DFT results

Crystal & Case & Method & Remark & Fermi level, counted upwards from the conduction band minimum, at which the ion takes two electrons and parts into a neutral O vacancy and a distant ion (charge +1) [eV] \\
\hline
Cl_O defect in a-In-Zn-O (In/Zn = 1/3) & at an O site originally bonded to In at 2.08 Å, In at 2.11 Å, Zn at 2.15 Å, In at 2.35 Å & HSE & a learned potential made the glass; not checked against measurements; one site in one model; includes a lasting rearrangement of the glass & 0.36 \\
one F atom replacing one O atom in amorphous In-Ga-Zn oxide (In:Ga:Zn atomic ratio 1:1:2) & at an O site originally bonded to Zn at 1.97 Å, In at 2.12 Å, In at 2.17 Å, In at 2.30 Å & DD-PBE0 & a learned potential made the glass; not checked against measurements; one site in one model & -0.19 \\
F on O's site in amorphous In-Ga-Zn oxide (In:Ga:Zn = 3:2:1) & at an O site originally bonded to Ga at 1.87 Å, Zn at 2.04 Å, Zn at 2.09 Å, In at 2.10 Å & HISS & a learned potential made the glass; not checked against measurements; one site in one model; includes a lasting rearrangement of the glass & 0.39 \\
F_O defect in a-In-Ga-O (In/Ga = 1/5) & at an O site originally bonded to Ga at 1.84 Å, Ga at 1.87 Å, In at 2.09 Å & DD-PBE0 & a learned potential made the glass; not checked against measurements; one site in one model; includes a lasting rearrangement of the glass & 0.14 \\
one Cl atom replacing one O atom in a-InGaZnO$_4$ & at an O site originally bonded to Ga at 1.90 Å, Zn at 2.13 Å, In at 2.18 Å, In at 2.25 Å & HSE & a learned potential made the glass; not checked against measurements; one site in one model; includes a lasting rearrangement of the glass & 0.67 \\
one Cl atom replacing one O atom in amorphous In-Ga-Zn oxide (In:Ga:Zn atomic ratio 5:1:6) & at an O site originally bonded to Zn at 1.90 Å, Zn at 1.93 Å, In at 2.09 Å & r²SCAN & a learned potential made the glass; not checked against measurements; one site in one model; a lower form exists; includes a lasting rearrangement of the glass & 1.08 \\
one Cl atom replacing one O atom in amorphous In-Ga-Zn oxide (In:Ga:Zn atomic ratio 3:1:1) & at an O site originally bonded to Ga at 1.83 Å, In at 2.07 Å, In at 2.20 Å & HISS & a learned potential made the glass; not checked against measurements; one site in one model; includes a lasting rearrangement of the glass & 0.53 \\
F on O's site in amorphous In-Ga oxide (In:Ga = 3:1) & at an O site originally bonded to In at 2.13 Å, In at 2.21 Å, In at 2.31 Å, In at 2.64 Å & HSE & a learned potential made the glass; not checked against measurements; one site in one model & 1.45 \\